HSE06 on r²SCAN geometries run on reduced-density amorphous InGaZnO₄ (ρ = 5.53 g cm⁻³), Zn atom (bonded to 4 O; to 5 O without the defect; 2.13 Å from the defect) at an O vacancy (charge +2; the missing O was bonded to 1 In, 1 Ga and 1 Zn; nearest metals Ga at 2.0 Å, Zn at 2.1 Å, In at 2.3 Å, Ga at 2.6 Å and Ga at 3.3 Å) (remark: such values missed their lab check; a learned potential made the glass; includes a lasting rearrangement of the glass) finished: C_Q(⁶⁷Zn) = 18.2 MHz
LAK on r²SCAN geometries run on amorphous In-Ga-Zn oxide (In:Ga:Zn = 4:2:3), Zn atom (bonded to 4 O; 3.20 Å from the defect) at an O vacancy (charge 0; the missing O was bonded to 1 In and 2 Ga; nearest metals Ga at 1.5 Å, In at 1.7 Å, Ga at 2.9 Å, In at 3.0 Å and Zn at 3.2 Å) (remark: such values missed their lab check; a learned potential made the glass) finished: C_Q(⁶⁷Zn) = 20.4 MHz
r²SCAN run on amorphous In-Ga-Zn oxide (In:Ga:Zn = 1:1:4), Zn atom (bonded to 4 O; 3.36 Å from the defect) at an O vacancy (charge 0; the missing O was bonded to 1 Ga and 3 Zn; nearest metals Zn at 1.5 Å, Ga at 1.6 Å, Zn at 2.2 Å, Zn at 2.6 Å and Zn at 2.8 Å) (remark: such values missed their lab check; a learned potential made the glass; includes a lasting rearrangement of the glass) finished: C_Q(⁶⁷Zn) = -18.2 MHz, electric field gradient asymmetry parameter = 0.30
r²SCAN run on a-InGaZnO (In:Ga:Zn = 5:1:6), Zn atom (bonded to 5 O; 3.96 Å from the defect) at an O vacancy holding one H (charge -1; as H on metal; the missing O was bonded to 2 In and 2 Zn; nearest metals Zn at 2.0 Å, Zn at 2.1 Å, In at 2.1 Å, In at 2.3 Å and In at 3.7 Å) (remark: such values missed their lab check; a learned potential made the glass; metals trap two of the electrons, and in HSE06 such forms are almost never as stable as charge +1; includes a lasting rearrangement of the glass; the sign means little, as η is near 1) finished: C_Q(⁶⁷Zn) = -25.7 MHz, electric field gradient asymmetry parameter = 0.96
LAK on r²SCAN geometries run on amorphous ternary oxide containing indium and zinc in a mole ratio of 1 to 3, Zn atom (bonded to 4 O; 3.93 Å from the defect) at an O vacancy (charge 0; the missing O was bonded to 1 In and 3 Zn; nearest metals Zn at 1.8 Å, Zn at 1.8 Å, Zn at 1.8 Å, In at 2.2 Å and Zn at 3.1 Å) (remark: such values missed their lab check; a learned potential made the glass; includes a lasting rearrangement of the glass) finished: C_Q(⁶⁷Zn) = 20.2 MHz